First-principles data

We ran HSE06 hybrid DFT on a (0 1 0)-oriented surface of SrBa$_2$O$_3$ [Fddd] (SrBa2O3 termination above SrBa2O3, from the bulk band edges) and found that its ionization energy is 4.08 eV.
We ran HSE06 hybrid DFT on a (1 1 0)-oriented surface of CrLaSrO$_4$ [I4mm] (half a plane of O termination above SrLaCrO$_2$, from the bulk band edges) and found that its ionization energy is 5.69 eV.
We ran r2SCAN+rVV10 on a (10$\bar{1}$4)-oriented surface of SbSiSe$_3$ [R$\bar{3}$] (Se termination above Se, Sb and Si, from the bulk band edges) and found that its ionization energy is 5.08 eV.
When a (0 1 0)-oriented surface of Cu$_3$PSe$_3$S [Cm] (CuPSeS termination above CuSe, from the bulk band edges) is calculated with r2SCAN meta-GGA, the ionization energy is 5.66 eV.